Computed values

Crystal; Space group; Case; Functional; Remark; Energy of substitution [eV]
6H-ZnS; P63mc; As substituting for Zn (site 2 of 3), 1 in 24; DFT (LDA); doubtful: it includes the strain energy of another functional's geometry; 3.9